## ScSi2 (scandium silicide) (Cmcm, No. 63)
r2SCAN results
magnetization M: 0.00 Bohr magnetons per atom

## ZnBe3Te4 (zinc beryllium telluride) (I-42m, No. 121)
r2SCAN results
magnetization M: 0.00 Bohr magnetons per atom

## 2H-TaTe2 (P6_3/mmc, No. 194)
rev-vdW-DF2 results
remark: the magnetic order is undecided
magnetization M: 0.08 Bohr magnetons per atom

## ordered Sc2Te2.5Se0.5 (C2/m, No. 12)
r2SCAN+rVV10 results
magnetization M: 0.00 Bohr magnetons per atom

## chalcopyrite ZnGeSb2
HSE06+D3 results
magnetization M: 0.00 Bohr magnetons per atom

## LaPdSn (P-62m)
r2SCAN results
magnetization M: 0.00 Bohr magnetons per atom

## Hf3GeN2 (P63/mmc)
r2SCAN results
magnetization M: 0.00 Bohr magnetons per atom

## Sr15CaSc32O64 (Fmm2)
r2SCAN results
magnetization M: 0.00 Bohr magnetons per atom

## Pb2HfZrO6 (lead hafnium zirconium oxide) (R3, No. 146)
r2SCAN results
magnetization M: 0.00 Bohr magnetons per atom

## CoNi intermetallic (Pmma, No. 51)
r2SCAN results
magnetization M: 1.32 Bohr magnetons per atom
expt.: Co0.5Ni0.5 (alloy, Fm-3m): saturation moment per atom 1.14 μB

## DyCu4Al intermetallic (P-6m2, No. 187)
r2SCAN results
remark: 4f moments left out
magnetization M: 0.00 Bohr magnetons per atom

## LuNi intermetallic (Pnma, No. 62)
r2SCAN results
magnetization M: 0.00 Bohr magnetons per atom

## Ca2Zn5Ge (calcium zinc germanide) (P2_1/m, No. 11)
r2SCAN+rVV10 results
magnetization M: 0.00 Bohr magnetons per atom

## Na2LaGe4 (sodium lanthanum germanide) (Immm, No. 71)
r2SCAN results
magnetization M: 0.00 Bohr magnetons per atom

## LuBi15Zr8O40 (lutetium bismuth zirconium oxide) (P1, No. 1)
r2SCANh results
magnetization M: 0.00 Bohr magnetons per atom

## Ca2Ag3In5 intermetallic (Cmc2_1, No. 36)
r2SCAN results
magnetization M: 0.00 Bohr magnetons per atom

## Hf3Ru3SnAs2 (hafnium ruthenium tin arsenide) (P-62m, No. 189)
r2SCAN results
magnetization M: 0.00 Bohr magnetons per atom

## CaGe2 (P63mc)
r2SCAN results
magnetization M: 0.00 Bohr magnetons per atom

## Pt3Tl2 intermetallic (P6_3/mmc, No. 194)
r2SCAN results
magnetization M: 0.00 Bohr magnetons per atom

## ReCd11As24 (C222)
r2SCAN results
magnetization M: 0.00 Bohr magnetons per atom

## Fe5O7 (iron oxide) (Cm, No. 8)
r2SCAN+U results
magnetization M: 0.33 Bohr magnetons per atom

## Sn3TiCa4Si4O20 (P-1, No. 2)
r2SCAN+rVV10 results
magnetization M: 0.00 Bohr magnetons per atom

## Y3InO6 (yttrium indium oxide) (R-3, No. 148)
r2SCAN+rVV10 results
magnetization M: 0.00 Bohr magnetons per atom

## CaSb2S2F4 (I4/mmm)
r2SCAN results
magnetization M: 0.00 Bohr magnetons per atom